First-principles data

r2SCAN run on Sc₃HfAg₂ in P4/mmm, #123 finished: volume = 21.0 Å³/atom
r2SCAN run on Ni2Ta9S6 in P-62m finished: interband ε2 (0.5 eV) = 40, interband ε2 (0.75 eV) = 27, interband ε2 (1 eV) = 23, interband ε2 (1.25 eV) = 24, interband ε2 (1.5 eV) = 22, interband ε2 (2 eV) = 19
r2SCAN run on ScHf₂Zn₂ in Cmcm, #63 finished: mean interband ε2 from 800 to 2500 nm = 35
r2SCAN run on CaPtCd₂ in Pnma, #62 finished: formation energy = -0.62 eV/atom
r2SCAN run on Sc₆CoSb₂ in P6̄2m, #189 finished: site moments (Co) = 1.08 μB
r2SCAN+U run on Sr2Fe2O5 in Pbam finished: bulk over shear modulus = 2.13, longitudinal sound speed = 6.20 km/s, transverse sound speed = 3.33 km/s, mean sound speed = 3.72 km/s, Debye temperature = 471 K, minimum lattice thermal conductivity = 1.3 W/(m K)
r2SCAN run on Ba₂PdPtO₆ in P3̄m1, #164 finished: energy above hull = 32 meV/atom, cohesive energy = 4.76 eV/atom, density = 7.42 g/cm³, formation energy with spin-orbit coupling = -1.678 eV/atom
r2SCAN run on HfMnRu₂ in P4/mmm, #123 finished: bulk modulus = 201 GPa